First-principles data

Q: What does r2SCAN+SOC give for electron carriers in KCaBe$_2$(BO$_3$)$_2$F (P$\bar{3}$1c, no. 163)?
A: The Seebeck coefficient S at T = 900 K and doping concentration 1e+18 cm⁻³ is -572 uV/K, the Seebeck coefficient S at T = 900 K and doping concentration 1e+19 cm⁻³ is -375 uV/K and the Seebeck coefficient S at T = 900 K and doping concentration 1e+20 cm⁻³ is -188 uV/K.